Computed values

AlScBeSe₄ (I-4) was studied in DFT-r2SCAN, where its calculated density equals 3.813 g/cm³, its mean nearest-neighbour distance equals 2.321 Å, its lattice parameter along the a axis equals 5.763 Å, its c-axis lattice parameter equals 10.41 Å and its mean Sc-site bond distance (CN = 4) equals 2.582 Å.
Within DFT-r2SCAN, CdAgCsSe₂ (Cmme) is found to have an orientationally averaged electronic relative permittivity ε_r,∞ of 4.948 and a mean long-wavelength refractive index of 2.224.
Within DFT-r2SCAN, ZnCuNi₂ (C2/m) is found to have a calculated density of 9.102 g/cm³, a mean nearest-neighbour distance of 2.499 Å, a lattice parameter along the a axis of 8.300 Å, a lattice parameter b of 2.537 Å, a c-axis lattice parameter of 4.343 Å and a cell angle beta (conventional cell) of 100.7 deg.
Within PBE0@PBE, TaK₃O₈ (I-42m) (fixed Rb₃TaO₈ cell) is found to have a theoretical E_g of 6.20 eV.
Within MACE-MPA-0 (machine-learned potential), Zn₂RhV₅ (P-4m2) (remark: without LO-TO splitting) is found to have a highest Γ-point phonon frequency of 210 cm^-1.
Pb₅SnPt₆ (R32) was studied in r2SCAN+SOC, where its average volume per atom equals 21.8 Å³ per atom.
AgBaNaGeSe₄ (I-4) was studied in HISS, where its theoretical E_g equals 2.38 eV.
ZnLiPSe₄ (I-4) was studied in MACE-MPA-0 (machine-learned potential) (remark: without LO-TO splitting), where its highest Γ-point phonon frequency equals 372 cm^-1.